DFT results

[r2SCAN] Hf₂Ga₂Al (No. 43): colour parameter L* = 76, CIE 1976 a* coordinate = 0.00, b* coordinate in CIELAB colour space = 3, C* = 3